Simulation summary

At the DFT-r2SCAN level, the (010) Ho2Nb3Si4 surface (Pnma) shows an adsorption energy of whole N2 in r2SCAN of -1.03 eV. At the DFT-r2SCAN level, the (10-10) Hf3GeN2 surface (P6_3/mmc) shows an adsorption energy of whole N2 in r2SCAN of -1.03 eV. According to DFT-r2SCAN, the (0001) Ti4VGe3 surface (P-31m) has an adsorption energy of whole N2 in r2SCAN of -1.64 eV. At the DFT-r2SCAN level, the (01-15) eta-Hf3N2 surface (R-3m) shows an adsorption energy of whole N2 in r2SCAN of -3.31 eV.